Calculated properties

- PbHfO3 (lead hafnate) [I4/m], +3% equibiaxial strain in (001), other strain components zero: GGA-PBEsol mean electron effective mass 0.41 electron masses
- ScTaO4 (scandium tantalate) [P2_1/c]: GGA-PBEsol mean electron effective mass 0.65 electron masses
- SnS2 (tin disulfide), nanosheet, +1.5% equibiaxial in-plane strain: PBEsol+D3(BJ) mean electron effective mass 0.36 electron masses
- InGaO3 [Cm]: GGA-PBEsol mean electron effective mass 0.19 electron masses
- LuGaO3 [P63/mmc]: GGA-PBEsol mean electron effective mass 0.30 electron masses
- cubic perovskite cesium magnesium fluoride, uniaxially strained by +1.5% along [111]: r2SCAN meta-GGA mean electron effective mass 0.44 electron masses
- AlSe, sheet, +1.5% uniaxial strain along a shortest lattice vector: GLLB-SC mean electron effective mass 0.36 electron masses
- LaYO3 [P21/m]: mBJ (remark: doubtful) mean electron effective mass 6.47 electron masses
- Ruddlesden-Popper strontium orthotitanate [I4/mmm], under biaxial strain of +2% in the (110) plane: LAK (remark: doubtful) mean electron effective mass 0.71 electron masses
- ScIn2GaO6 [R3]: r2SCAN+D3(BJ) mean electron effective mass 0.31 electron masses
- HfSiO4 (hafnium silicate) [Cmmm], under 3 GPa: DFT-LDA mean electron effective mass 0.55 electron masses
- orthorhombic sodium hydroxide, uniaxially strained by -1% along [100]: revPBE+D3(BJ) mean electron effective mass 0.52 electron masses
- Pb3Ti2SnO9 [Cm]: SCAN (remark: doubtful) mean electron effective mass 1.50 electron masses
- NaCl-type rubidium hydride, under biaxial strain of -0.75% in the (001) plane: GGA-PBE (remark: doubtful: the differences between the cells may be largely numerical noise or rounding) mean electron effective mass 0.48 electron masses
- HfSnTe2Se2 [C2], uniaxially strained by -0.75% along [100]: r2SCAN meta-GGA mean electron effective mass 0.54 electron masses
- Y2Sc5InN8 [C222]: DFT-LDA mean electron effective mass 0.21 electron masses
- Al3As2Sb [P3m1]: DFT-LDA mean electron effective mass 0.32 electron masses
- WMoS4 [P-6m2], +2% strain along the [11-20] axis, no transverse cell relaxation: GFN1-xTB (tight binding) (remark: doubtful: it relaxed to a cell whose proportions differ from the given one's by over 8%) mean electron effective mass 0.82 electron masses
- Sn2Ge2Se5S3, nanosheet, +2.4% equibiaxial in-plane strain: GGA-PBEsol mean electron effective mass 0.38 electron masses
- Hg2MgS2Se [I-4m2]: PBE+D3(BJ) mean electron effective mass 0.06 electron masses
- Ta3VO10 [Pm], on the lattice of Ta3NbO10: TPSS (remark: doubtful) mean electron effective mass 0.94 electron masses
- CsAsF6 [R-3]: GGA-PBEsol mean electron effective mass 0.92 electron masses
- SnSi5Ge6 [C2], +2% uniaxial strain along [010]: GGA-PBE mean electron effective mass 0.13 electron masses
- sinoite (disilicon dinitride oxide), uniaxially strained by -1.2% along [100]: GLLB-SC mean electron effective mass 0.48 electron masses